Computed values

SrNiSn2 (#63) was studied in r2SCAN, where its states at the Fermi level equals 0.49 per eV per atom.
Within r2SCAN, Ti6NbZn (#123) is found to have a bulk modulus of 102 GPa.